DFT results

Task: estimate the r²SCAN-L result for C8H6N2O2S4 (space group P-1).
Answer: hole effective mass mh* harmonically averaged over directions 1.047 mₑ

Q: What does mBEEF give for PuAl3 (space group Pm-3m) (+3% biaxial strain in the (001) plane)?
A: The DOS near EF (about ±0.4 eV) is 1.022 states/eV per atom, the maximum site-projected spin moment is 5.440 μ_B, the strain energy per atom is 17.79 meV/atom and the mean in-plane stress σ∥ (positive = tensile) is 4.833 GPa.

Task: estimate the LDA+U result for TlMnF3 (space group Pm-3m) (-1% uniaxial strain along [001]).
Answer: maximum site-projected spin moment 4.512 μ_B
In the lab, unstrained TlMnF3 (cubic perovskite, Pm-3m) shows an ordered moment of 4.9 μB (for Mn, 4.2 K, neutron diffraction).

Task: estimate the HSE06 result for orthorhombic NbCo6Si5 (space group Cmmm) (at 6 gigapascals).
Answer: volume per atom 11 Å^3/atom